Formula	Symmetry	Case	Method	Remark	Result
an extra Ta atom in organosilicate glass (SiCOH) with two methyl groups to three Si	-	charge +1, mean over cells' lowest sites	r²SCAN	the glass is a bond-switching model	Bader partial charge of tantalum 2.38 e; total spin moment of the cell 0.0 Bohr magnetons
cubic KO3Ta	Pm-3m, #221	Pm-3m perovskite structure	r²SCAN	-	q_Bader(Ta), 6-fold O-coordinated site 2.99 e; q_Bader(O), 2-fold Ta-coordinated site -1.27 e; q_Bader(K), 12-fold O-coordinated site 0.83 e
bare θ-TaN(0001), ending in Ta	-	surface Ta atom (bonded to 3 N and H, and to C and Si of the adsorbate; level with the adsorbate-free surface's top heavy atom; one of 2 alike) beside reacted SiMe3Cl (split into C2H6Si (on Ta), CH3 (on Ta) and Cl (on Ta)), adsorbed at a surface density of 1.12 × 10¹⁴ per cm²	r²SCAN on r²SCAN+rVV10 geometries	the surface is metastable, as it has a lower form; other products may be lower	Ta Bader charge (ground state) 1.08 e; Ta Bader charge (core-hole state, incl. hole charge) 0.46 e; spread of initial-state Ta 4f7/2 binding-energy shifts over like sites (maximum minus minimum) 0.14 eV
cubic CTi	Fm-3m, #225	substitutional Ta impurity at the Ti site	r²SCAN	-	partial charge on tantalum from Bader analysis 2.08 e; local magnetic moment on Ta 0 Bohr magnetons; shortest Ta-C interatomic distance 2.18 Å
orthorhombic CMo2	Pbcn, #60	Ta diffusion via vacancies, replacing molybdenum, paired with a molybdenum vacancy, with a < c < b	r²SCAN	-	QB(Ta, TS) from Bader charge analysis 1.39 e; magnetic moment of Ta at the transition state 0 Bohr magnetons; defect relaxation volume in the saddle-point configuration -0.7 Å3; shortest Ta-C interatomic distance at the saddle point 2.11 Å